Calculated properties

Calculations on Hf5Al3C (P63/mcm) with r2SCAN meta-GGA yield an intensity reflection coefficient at 450 nm of 50 %, an intensity reflection coefficient at 550 nm of 49 %, an intensity reflection coefficient at 633 nm of 56 % and an intensity reflection coefficient at 650 nm of 56 %.

With r2SCAN meta-GGA, we obtain for BaLaPd2Sn4 (Amm2) an intensity reflection coefficient at 450 nm of 45 %, an intensity reflection coefficient at 550 nm of 48 %, an intensity reflection coefficient at 633 nm of 47 % and an intensity reflection coefficient at 650 nm of 48 %.

Calculations on CoPdRh2O6 (Cmmm) with r²SCAN+U yield an intensity reflection coefficient at 450 nm of 34 %, an intensity reflection coefficient at 550 nm of 30 %, an intensity reflection coefficient at 633 nm of 24 % and an intensity reflection coefficient at 650 nm of 24 %.

With r2SCAN meta-GGA, we obtain for YPt2ZnGa2 (P-3m1) an intensity reflection coefficient at 450 nm of 41 %, an intensity reflection coefficient at 550 nm of 54 %, an intensity reflection coefficient at 633 nm of 67 % and an intensity reflection coefficient at 650 nm of 69 %.

Calculations on La2Zn (Cmcm) with r2SCAN meta-GGA yield an intensity reflection coefficient at 450 nm of 65 %, an intensity reflection coefficient at 550 nm of 68 %, an intensity reflection coefficient at 633 nm of 68 % and an intensity reflection coefficient at 650 nm of 68 %.

With r2SCAN meta-GGA, we obtain for Sc2ZnIn3 (Fmmm) an intensity reflection coefficient at 450 nm of 50 %, an intensity reflection coefficient at 550 nm of 52 %, an intensity reflection coefficient at 633 nm of 55 % and an intensity reflection coefficient at 650 nm of 55 %.

Calculations on Hf2NiCu3 (P4mm) with r2SCAN meta-GGA yield an intensity reflection coefficient at 450 nm of 49 %, an intensity reflection coefficient at 550 nm of 49 %, an intensity reflection coefficient at 633 nm of 47 % and an intensity reflection coefficient at 650 nm of 47 %.

Calculations on Ni9GeAs2 (P4/mmm) with r2SCAN meta-GGA yield an intensity reflection coefficient at 450 nm of 54 %, an intensity reflection coefficient at 550 nm of 66 %, an intensity reflection coefficient at 633 nm of 70 % and an intensity reflection coefficient at 650 nm of 71 %.

Calculations on Zr4InC2Sb (P-6m2) with r2SCAN meta-GGA yield an intensity reflection coefficient at 450 nm of 43 %, an intensity reflection coefficient at 550 nm of 51 %, an intensity reflection coefficient at 633 nm of 54 % and an intensity reflection coefficient at 650 nm of 55 %.

With r2SCAN meta-GGA, we obtain for Hf2CTe (P63/mmc) an intensity reflection coefficient at 450 nm of 35 %, an intensity reflection coefficient at 550 nm of 45 %, an intensity reflection coefficient at 633 nm of 51 % and an intensity reflection coefficient at 650 nm of 51 %.

Calculations on Ti4RhZn (P4/mmm) with r2SCAN meta-GGA yield an intensity reflection coefficient at 450 nm of 52 %, an intensity reflection coefficient at 550 nm of 60 %, an intensity reflection coefficient at 633 nm of 62 % and an intensity reflection coefficient at 650 nm of 61 %.

Calculations on Sc2TiPt2In3 (Amm2) with r2SCAN meta-GGA yield an intensity reflection coefficient at 450 nm of 55 %, an intensity reflection coefficient at 550 nm of 58 %, an intensity reflection coefficient at 633 nm of 60 % and an intensity reflection coefficient at 650 nm of 61 %.

With r2SCAN meta-GGA, we obtain for ZrPd5Si (P4/mmm) an intensity reflection coefficient at 450 nm of 62 %, an intensity reflection coefficient at 550 nm of 59 %, an intensity reflection coefficient at 633 nm of 56 % and an intensity reflection coefficient at 650 nm of 56 %.

Calculations on Ca2Ir2Cu (Immm) with r2SCAN meta-GGA yield an intensity reflection coefficient at 450 nm of 45 %, an intensity reflection coefficient at 550 nm of 43 %, an intensity reflection coefficient at 633 nm of 46 % and an intensity reflection coefficient at 650 nm of 48 %.

With r2SCAN meta-GGA, we obtain for CaIn3Sn2 (Cmmm) an intensity reflection coefficient at 450 nm of 82 %, an intensity reflection coefficient at 550 nm of 83 %, an intensity reflection coefficient at 633 nm of 84 % and an intensity reflection coefficient at 650 nm of 84 %.

Calculations on ScZr3O (Pm-3m) with r2SCAN meta-GGA yield an intensity reflection coefficient at 450 nm of 55 %, an intensity reflection coefficient at 550 nm of 66 %, an intensity reflection coefficient at 633 nm of 59 % and an intensity reflection coefficient at 650 nm of 58 %.